When Al2In2SrBaTe8 [P422] is calculated with HSE06, the energy of formation is -1.0 eV/atom.
We ran PBEsol on InAl3P2Sb2 [Cm] and found that its energy of formation is -0.2 eV/atom.
We ran r²SCAN on SnSi3O8 [P3m1] and found that its energy of formation is -2.6 eV/atom.
When Y4Sb3Te [Cmmm] is calculated with r²SCAN, the energy of formation is -1.5 eV/atom.
We ran PBEsol on AgCuSc2Ba2Se6 [Pm] and found that its energy of formation is -1.5 eV/atom.
When ZnHg2S3 [Cmc21] is calculated with PBEsol, the energy of formation is -0.4 eV/atom.
We ran SevenNet-l3i5 (machine-learned potential) on Ir3Fe2 [R-3m] and found that its energy of formation is 0.0 eV/atom.
When PbCs2BrI3 [Immm] is calculated with PBEsol, the energy of formation is -1.4 eV/atom.
When Fe4Cs2SbP3 [Amm2] is calculated with AM05 (remark: doubtful: it includes the strain energy of another functional's geometry), the energy of formation is -0.4 eV/atom.
When Mg4IrPtIn2 [P-6m2] is calculated with LDA (remark: doubtful: it includes the strain energy of another functional's geometry), the energy of formation is -0.4 eV/atom.
We ran PBEsol on GeSnO4 [I41md] and found that its energy of formation is -1.7 eV/atom.
We ran HSE06 on Ga2NbV2 [P4/mbm] and found that its energy of formation is -0.3 eV/atom.
When Ni3PtGe4 [Pm] is calculated with r2SCAN+rVV10, the energy of formation is -0.3 eV/atom.
When CsBrF6 [R-3m] is calculated with r²SCAN, the energy of formation is -1.6 eV/atom.
We ran HSE06 on AlGa2Sb3 [P63mc] and found that its energy of formation is -0.2 eV/atom.
When Sc2Y2CSb2 [I4/mmm] is calculated with r²SCAN, the energy of formation is -1.1 eV/atom.
We ran optPBE-vdW on LaC8 [P6/mmm] and found that its energy of formation is -0.2 eV/atom.
As measured, Be3N2 (P63/mmc) has a formation enthalpy of -136.5 kcal/mol (β, hexagonal, 298 K). We ran r²SCAN on Be3N2 [P63/mmc] and found that its energy of formation is -1.2 eV/atom.
When Cd2BiSbAs2O10 [P1] is calculated with LAK (remark: doubtful: it includes the strain energy of another functional's geometry), the energy of formation is -1.6 eV/atom.
We ran HSE06 on Al6In3BC2 [C2/m] and found that its energy of formation is 0.0 eV/atom.
When NiRh4 [R-3m] is calculated with r²SCAN, the energy of formation is 0.0 eV/atom.
When Pd4BaGe4 [I4/m] is calculated with PBEsol, the energy of formation is -0.5 eV/atom.
When BiHgCsF6 [P312] is calculated with PBEsol, the energy of formation is -2.2 eV/atom.
We ran OFR2 on IrV2Ti2 [I4/mmm] (remark: doubtful: it includes the strain energy of another functional's geometry) and found that its energy of formation is -0.5 eV/atom.